At the r²SCAN molecular dynamics level, the recoil ejection of O from the surface of bare monoclinic HfO2(-111) slab (kick 25° from the outward normal at a random open azimuth to the O atom, which has 2 O-Hf bonds to the surface and is outermost, 1.31 nm² cell at 0 K, one trajectory after a recoil of 11.14 eV) shows a potential energy change at 5.62 fs of 2.33 eV, a potential energy change at 11.32 fs of 5.39 eV, a potential energy change at 20.02 fs of 7.67 eV, a potential energy change at 28.97 fs of 8.41 eV, a potential energy change at 40.68 fs of 8.92 eV and a potential energy change at 53.57 fs of 9.20 eV.
According to r²SCAN molecular dynamics, one impact of a neutral 50 eV Ar atom on initially bare Si(100), with buckled dimers (p(2×2)), after adding 13.5 F per nm² (incident at 75° from the normal, on a line that passes 1.42 Å from F 0.9 Å above the top and 1.69 Å from F 0.3 Å above the top, slab at 0 K, depths below the host's highest atom, negative above it) (remark: one trajectory, not a mean) has a potential energy change at 149.1 fs of 2.96 eV and a potential energy change at 191.4 fs of 2.33 eV.
At the r²SCAN molecular dynamics level, one impact of a neutral 35 eV Ar atom on amorphous SiO2 with 1.4 free OH per nm² (incident along the normal, aimed at a point 0.1 Å from the highest Si atom, on a line that passes 1.28 Å from O at the top and 1.96 Å from H 0.1 Å above the top, slab at 0 K, depths below the host's highest atom, negative above it) (remark: one trajectory, not a mean; a learned potential made the glass) shows a potential energy change at 39.8 fs of 13.19 eV, a potential energy change at 56.2 fs of 17.04 eV, a potential energy change at 71 fs of 19.17 eV, a potential energy change at 86 fs of 21.33 eV, a potential energy change at 126.5 fs of 17.85 eV and a potential energy change at 207.6 fs of 19.08 eV.
According to r²SCAN molecular dynamics, one impact of a neutral 14.3 eV Xe atom on bare (111) face of Pt (incidence angle 45° from the surface normal, impact parameters 1.61 and 0.84 Å to two top-layer Pt atoms, slab at 0 K, depth measured from the topmost host atom, positive inward) (remark: one trajectory, not a mean) has a potential energy change at 1.3 fs of -0.06 eV, a potential energy change at 16.5 fs of -0.10 eV, a potential energy change at 30.6 fs of -0.11 eV, a potential energy change at 44.8 fs of -0.04 eV, a potential energy change at 59 fs of 0.47 eV and a potential energy change at 74 fs of 3.37 eV.
According to r²SCAN molecular dynamics, one impact of a neutral 42 eV Ar atom on graphite (0001) substrate (normal incidence, impact parameters 0.08 and 1.36 Å to two top-layer C atoms, slab at 0 K, depth measured from the topmost host atom, positive inward) (remark: one trajectory, not a mean) has a potential energy change at 0.9 fs of -0.03 eV, a potential energy change at 5.5 fs of 0.20 eV, a potential energy change at 10.1 fs of 2.29 eV, a potential energy change at 15 fs of 10.91 eV, a potential energy change at 19.8 fs of 20.24 eV and a potential energy change at 22.3 fs of 20.17 eV.
At the r²SCAN molecular dynamics level, the recoil ejection of NH from the surface of (0001) face of β-Si3N4 with 6.0 × 10¹⁴ OH/cm² and 6.0 × 10¹⁴ NH/cm² (11.47 eV center-of-mass recoil of NH along the outward normal, with its N atom 1.35 Å below the highest atom and 2 N-Si bonds to the substrate, cell area 1.50 nm², T = 0 K, one trajectory) shows a potential energy change at 4.56 fs of 1.93 eV, a potential energy change at 9.79 fs of 4.67 eV, a potential energy change at 16.07 fs of 6.38 eV, a potential energy change at 22.98 fs of 7.61 eV, a potential energy change at 33.28 fs of 8.26 eV and a potential energy change at 45.3 fs of 9.66 eV.
According to r²SCAN molecular dynamics, one impact of a neutral 15 eV He atom on bare W(100) (incident along the normal, on a line that passes 0.19 Å from W 1.5 Å below the top and 0.21 Å from W 4.7 Å below the top, slab at 0 K, depths below the host's highest atom, negative above it) (remark: one trajectory, not a mean) has a potential energy change at 79.3 fs of 0.76 eV.
At the r²SCAN molecular dynamics level, one impact of a neutral 25 eV Cl atom on bare (110) face of Mo (normal incidence, impact parameters 0.87 Å to top-layer Mo and 0.84 Å to Mo at depth 2.1 Å, slab at 0 K, depth measured from the topmost host atom, positive inward) (remark: one trajectory, not a mean) shows a potential energy change at 329 fs of 6.38 eV.
According to r²SCAN molecular dynamics, one impact of a neutral 25 eV Ar atom on bare (111) face of Cu (impact along the surface normal, target point offset 0.1 Å from the center of the largest top-layer opening, initial lateral distances 1.36 and 1.47 Å to top Cu atoms, substrate temperature 0 K, depths referenced to the highest host atom, positive inward) (remark: one trajectory, not a mean) has a potential energy change at 214.3 fs of 7.76 eV.
According to r²SCAN molecular dynamics, the recoil ejection of OH from the surface of hydroxylated α-Al2O3(0001), with 15.3 bridging OH per nm² (8.56 eV center-of-mass recoil of OH along the outward normal, with its O atom 0.86 Å below the highest atom and 2 O-Al bonds to the substrate, cell area 1.37 nm², T = 0 K, one trajectory) (remark: the fragment may still share charge with the slab where its flight was stopped) has a potential energy change at 5.57 fs of 0.99 eV, a potential energy change at 11.6 fs of 2.28 eV, a potential energy change at 17.11 fs of 3.08 eV, a potential energy change at 24.38 fs of 3.80 eV, a potential energy change at 32.21 fs of 4.34 eV and a potential energy change at 39.7 fs of 4.77 eV.